First-principles data

* amorphous SiO2 with 4.1 OH per nm², band of the symmetric C-H stretch of CH3 bonded to Si (3 modes per cell) at the reacting site after the step O-H* + SiMe3(OEt) → O-SiMe3* + EtOH, 1.5 nm² cell: r²SCAN+rVV10 (remark: such values missed their lab check in r2SCAN+rVV10; one small patch, and a learned potential made the glass; the product may have lower forms) harmonic wavenumber of the band's lowest mode 3012 cm-1, harmonic wavenumber of the band's highest mode 3018 cm-1
* H-covered Si(110), band of the bend of SiH bonded to Ge and two Si (2 modes per cell) at the reacting site after the step H* + H* → H2(g) (at two bonded surface atoms (Ge-H and Ge-H)), 1.3 nm² cell: r²SCAN+rVV10 (remark: the product may have lower forms) harmonic wavenumber of the band's lowest mode 609 cm-1, harmonic wavenumber of the band's highest mode 640 cm-1